Q: What does r²SCAN+rVV10 give for polar orthorhombic (space group No. 29) ZrO2 co-substituted with La (3.12% of cation sites) and Gd (3.12% of cation sites) plus compensating O-site vacancies (1.56% of O sites) (stress-free boundary conditions, one quasirandom Zr30LaGdO63 simulation cell, whole-cell polarization switching that swaps polar and spacer layers)?
A: The mean travel of the anions relative to the cations is 0.526 Å and the effective charge of an anion over its travel is -1.97 e.

Q: What does r²SCAN+rVV10 give for Mo-doped polar orthorhombic (Pca2_1) Hf0.5Zr0.5O2 with Mo on 12.5% of the cation sites and compensating vacancies on 6.25% of the cation sites (fully relaxed, one Zr14Hf12Mo4O64 SQS, uniform shift-across (SA) switching path through Pbcm, O passing through the cation planes)?
A: The mean travel of the anions relative to the cations is 0.867 Å and the effective charge of an anion over its travel is -2.06 e.

Task: estimate the r²SCAN+rVV10 result for HfO2:Ti (Pca2₁, Ti on 6.25% of cation sites) ((111)-oriented film at +1% epitaxial strain, biaxial, one Hf30Ti2O64 special quasirandom structure, uniform switching through the Pbcm phase, oxygen ions passing through the cation planes).
Answer: mean travel of the anions relative to the cations 0.720 Å and effective charge of an anion over its travel -2.04 e

Q: What does r²SCAN+rVV10 give for polar Pca2₁ ZrO2 containing Mg on 3.12% of cation sites together with compensating O-site vacancies on 1.56% of O sites (biaxially strained (-2%) (001) film, single Zr31MgO63 SQS, coherent polarization reversal through the tetragonal structure)?
A: The mean travel of the anions relative to the cations is 0.570 Å and the effective charge of an anion over its travel is -2.04 e.

Q: What does r²SCAN+rVV10 give for Ca/Ti co-substituted wurtzite GaN with cation-site fractions of 12.5% Ca and 12.5% Ti (cell relaxed to zero stress, single Ga36Ca6Ti6N48 SQS, all units switched together via the layered hexagonal phase)?
A: The mean travel of the anions relative to the cations is 1.233 Å and the effective charge of an anion over its travel is -3.04 e.

Q: What does r²SCAN+rVV10 give for polar orthorhombic (Pca21) ZrO2 with Ce on 6.25% of the cation sites ((001) film at -1% biaxial strain, one quasi-random Zr30Ce2O64 cell, uniform polarization reversal with the polar and spacer layers swapping roles)?
A: The mean travel of the anions relative to the cations is 0.572 Å and the effective charge of an anion over its travel is -2.00 e.

Task: estimate the r²SCAN+rVV10 result for ZrO2:Sn (Pca2₁, Sn on 3.12% of cation sites) (stress-free boundary conditions, one quasirandom Zr31SnO64 simulation cell, whole-cell polarization switching that swaps polar and spacer layers).
Answer: mean travel of the anions relative to the cations 0.568 Å and effective charge of an anion over its travel -1.96 e

Task: estimate the r²SCAN+rVV10 result for polar Pca2₁ Hf0.5Zr0.5O2 containing Mg on 3.12% of cation sites together with compensating O-site vacancies on 1.56% of O sites ((001)-oriented film at +2% epitaxial strain, biaxial, one Zr16Hf15MgO63 special quasirandom structure, uniform switching through the Pbcm phase, oxygen ions passing through the cation planes).
Answer: mean travel of the anions relative to the cations 0.736 Å and effective charge of an anion over its travel -2.06 e

Task: estimate the r²SCAN+rVV10 result for Lu-doped wurtzite AlN with Lu on 8.33% of cation sites ((0001) film with ε_xx = ε_yy = -1% in the film plane, one Al44Lu4N48 SQS supercell, all dipoles reversed together via the layered hexagonal structure).
Answer: mean travel of the anions relative to the cations 1.201 Å and effective charge of an anion over its travel -2.95 e

Q: What does r²SCAN+rVV10 give for polar orthorhombic (Pca21) ZrO2 with Ge on 6.25% of the cation sites ((111) film at -1% biaxial strain, one quasi-random Zr30Ge2O64 cell, uniform polarization reversal through the tetragonal structure)?
A: The mean travel of the anions relative to the cations is 0.487 Å and the effective charge of an anion over its travel is -1.95 e.

Q: What does r²SCAN+rVV10 give for ZrO2:(Ca,Ta) in the polar Pca2₁ phase, on 3.12% and 6.25% of cation sites respectively (stress-free, single Zr29Ta2CaO64 special quasirandom structure, collective polarization reversal through the nonpolar tetragonal intermediate)?
A: The mean travel of the anions relative to the cations is 0.576 Å and the effective charge of an anion over its travel is -1.97 e.

Task: estimate the r²SCAN+rVV10 result for HfO2:Ce (Pca2₁, Ce on 6.25% of cation sites) (film orientation (001), biaxial strain -3%, one Hf30Ce2O64 SQS, switching path: uniform, polar ↔ spacer layer swap).
Answer: mean travel of the anions relative to the cations 0.595 Å and effective charge of an anion over its travel -2.05 e

Task: estimate the r²SCAN+rVV10 result for Hf0.5Zr0.5O2:Ti (Pca2₁, Ti on 6.25% of cation sites) (fully relaxed, one Hf15Zr15Ti2O64 SQS, uniform shift-across (SA) switching path through Pbcm, O passing through the cation planes).
Answer: mean travel of the anions relative to the cations 0.698 Å and effective charge of an anion over its travel -2.03 e

Q: What does r²SCAN+rVV10 give for Ca/Hf co-substituted wurtzite GaN with cation-site fractions of 16.7% Ca and 16.7% Hf (cell relaxed to zero stress, single Ga32Ca8Hf8N48 SQS, all units switched together via the layered hexagonal phase)?
A: The mean travel of the anions relative to the cations is 1.206 Å and the effective charge of an anion over its travel is -3.04 e.

Task: estimate the r²SCAN+rVV10 result for polar Pca2₁ Hf0.5Zr0.5O2 containing La on 6.25% of cation sites together with compensating O-site vacancies on 1.56% of O sites (biaxially strained (-3%) (001) film, single Hf15Zr15La2O63 SQS, coherent polarization reversal through the tetragonal structure) (remark: the tetragonal structure is distorted).
Answer: mean travel of the anions relative to the cations 0.548 Å and effective charge of an anion over its travel -2.07 e

Task: estimate the r²SCAN+rVV10 result for polar Pca2₁ ZrO2 containing Pb on 9.38% of cation sites together with compensating O-site vacancies on 4.69% of O sites (stress-free boundary conditions, one quasirandom Zr29Pb3O61 simulation cell, whole-cell polarization switching that swaps polar and spacer layers).
Answer: mean travel of the anions relative to the cations 0.454 Å and effective charge of an anion over its travel -1.96 e

Task: estimate the r²SCAN+rVV10 result for orthorhombic HfO2 (Pca21, No. 29) with 6.25% of its cations replaced by Al, one (001) cation plane being filled before the adjacent one is started, and 1.56% of its O sites left vacant to balance the charge (Hf30Al2O63 cell at zero stress, coherent polarization reversal along the Pbcm pathway, O ions moving across the cation planes).
Answer: mean travel of the anions relative to the cations 0.726 Å and effective charge of an anion over its travel -2.02 e

Task: estimate the r²SCAN+rVV10 result for polar orthorhombic (space group No. 29) Hf0.5Zr0.5O2 co-substituted with Gd (6.25% of cation sites) and Ge (3.12% of cation sites) plus compensating O-site vacancies (1.56% of O sites) (fully relaxed, one Zr15Hf14Gd2GeO63 SQS, uniform shift-across (SA) switching path through Pbcm, O passing through the cation planes).
Answer: mean travel of the anions relative to the cations 0.742 Å and effective charge of an anion over its travel -2.02 e

Task: estimate the r²SCAN+rVV10 result for wurtzite AlN with Hf on 8.33% of the cation sites and C on 8.33% of the anion sites (stress-free, one quasi-random Al44Hf4C4N44 cell, uniform polarization reversal through the layered hexagonal structure).
Answer: mean travel of the anions relative to the cations 1.096 Å and effective charge of an anion over its travel -3.04 e

Task: estimate the r²SCAN+rVV10 result for polar orthorhombic (Pca21) HfO2 with Ce on 18.8% of the cation sites (stress-free, one quasi-random Hf26Ce6O64 cell, uniform polarization reversal with oxygen crossing the cation planes, through Pbcm).
Answer: mean travel of the anions relative to the cations 0.771 Å and effective charge of an anion over its travel -2.05 e

Task: estimate the r²SCAN+rVV10 result for wurtzite AlN with Ti on 4.17% of the cation sites and C on 4.17% of the anion sites (cell relaxed to zero stress, single Al46Ti2C2N46 SQS, all units switched together via the layered hexagonal phase).
Answer: mean travel of the anions relative to the cations 1.152 Å and effective charge of an anion over its travel -3.03 e

Task: estimate the r²SCAN+rVV10 result for Zn/Si co-substituted wurtzite AlN with cation-site fractions of 8.33% Zn and 8.33% Si ((0001) film with ε_xx = ε_yy = +1% in the film plane, one Al40Zn4Si4N48 SQS supercell, all dipoles reversed together via the layered hexagonal structure).
Answer: mean travel of the anions relative to the cations 1.156 Å and effective charge of an anion over its travel -3.00 e

Q: What does r²SCAN+rVV10 give for polar Pca2₁ Hf0.5Zr0.5O2 containing Sc on 6.25% of cation sites together with compensating O-site vacancies on 1.56% of O sites (biaxially strained (-3%) (111) film, single Hf15Zr15Sc2O63 SQS, coherent polarization reversal through the tetragonal structure)?
A: The mean travel of the anions relative to the cations is 0.564 Å and the effective charge of an anion over its travel is -1.97 e.

Task: estimate the r²SCAN+rVV10 result for polar Pca2₁ Hf0.5Zr0.5O2 containing Ca on 3.12% of cation sites together with compensating O-site vacancies on 1.56% of O sites (fully relaxed, one Zr16Hf15CaO63 SQS, uniform shift-across (SA) switching path through Pbcm, O passing through the cation planes).
Answer: mean travel of the anions relative to the cations 0.701 Å and effective charge of an anion over its travel -2.01 e